1. Cs2Li2ThO4 (C2/m): HSE06 minimum optical phonon frequency ω_min at the Γ point (imaginary modes negative) 37.78 1/cm
2. Pt3Al (Pm-3m), +1.6% biaxial strain in the (110) plane, other dimensions held: HSE06 minimum optical phonon frequency ω_min at the Γ point (imaginary modes negative) 90.10 1/cm
3. YRhAu2 (P4/mmm): PBEsol minimum optical phonon frequency ω_min at the Γ point (imaginary modes negative) 97.94 1/cm
4. CaIn2O4 (Cmcm), +1.5% biaxial strain in the (100) plane, other dimensions held: r2SCAN minimum optical phonon frequency ω_min at the Γ point (imaginary modes negative) 52.27 1/cm
5. BaRh3B2 (P6/mmm), +1% biaxial strain in the (0001) plane: r2SCAN minimum optical phonon frequency ω_min at the Γ point (imaginary modes negative) 81.01 1/cm
6. Mo2RhCo (Pmmm): HSE06 minimum optical phonon frequency ω_min at the Γ point (imaginary modes negative) 142.0 1/cm
7. SrCaNI (P-3m1): vdW-DF-cx minimum optical phonon frequency ω_min at the Γ point (imaginary modes negative) 52.23 1/cm
8. aluminum arsenide (AlAs) (P4_2/mnm): sX-LDA minimum optical phonon frequency ω_min at the Γ point (imaginary modes negative) 31.50 1/cm
9. BaIrSnO6 (P312), lattice parameters set to BaIrGeO6 values: MACE-MPA-0 (machine-learned potential) minimum optical phonon frequency ω_min at the Γ point (imaginary modes negative) 76.16 1/cm
10. ordered Ga0.25Al0.75As0.5Sb0.5 (P3m1): PBEsol minimum optical phonon frequency ω_min at the Γ point (imaginary modes negative) 41.22 1/cm
11. Zr4CdAg (P4/mmm): HSE06 minimum optical phonon frequency ω_min at the Γ point (imaginary modes negative) 81.56 1/cm
12. IrRhZnSn (F-43m): PET-MAD-S 1.6 (machine-learned potential) minimum optical phonon frequency ω_min at the Γ point (imaginary modes negative) 133.8 1/cm
13. GaAl6P7 (R3m): PBEsol minimum optical phonon frequency ω_min at the Γ point (imaginary modes negative) 50.71 1/cm, average ε_∞ 8.619, direction-averaged lattice contribution to the thermal conductivity at 300 K 44.38 W/mK, lattice thermal conductivity perpendicular to the c axis at 300 K 51.98 W/mK, phonon thermal conductivity along the c-axis at 300 K 29.15 W/mK, directionally averaged lattice thermal conductivity at 300 K without isotope scattering 44.85 W/mK
14. Ca2Ga2Se5 (P-3m1): rev-vdW-DF2 minimum optical phonon frequency ω_min at the Γ point (imaginary modes negative) 32.70 1/cm
15. CsNbOBrCl3 (P1): PET-OMAD-S (machine-learned potential) minimum optical phonon frequency ω_min at the Γ point (imaginary modes negative) 38.74 1/cm
16. RbYIn2F6 (R3), external pressure of 6 GPa: PBEsol minimum optical phonon frequency ω_min at the Γ point (imaginary modes negative) 46.24 1/cm